- Cr2O3 (space group Pbca, No. 61): r2SCAN+U density 5.28 g/cm³, energy above competing phases 25 meV/atom [experiment: Cr2O3 (R-3c): density = 5.21 g/cm³ (specific gravity)]
- Fe7Ru2Si9(11-20) slab (space group P-3m1, No. 164), non-spin-polarized: r2SCAN meta-GGA work function 4.96 eV
- InO4W (space group Pmn2_1, No. 31): r2SCAN meta-GGA volume 17.1 Å³ per atom
- LaO9PbSi3Tl(010) slab (space group P-1, No. 2): r2SCAN meta-GGA ionization potential 5.97 eV